First-principles data

## a regular Si-Si bond with added S near the interface of SiO2 on Si(001) (model 2), 1.9 Å into the Si from interface 1
TASK results
remark: one site in one model; shallow levels aren't counted; the passivant doesn't stay bonded at the defect; the defect moves or rebonds away from this site
most stable charge state over the full Si bandgap: 0.00 e

## O vacancy with added NH near the interface of Si4O5N2 on Si(001), 0.3 Å into the a-Si4O5N2 from interface 1
TASK results
remark: one site in one model; shallow levels aren't counted
most stable charge state over the full Si bandgap: 0.00 e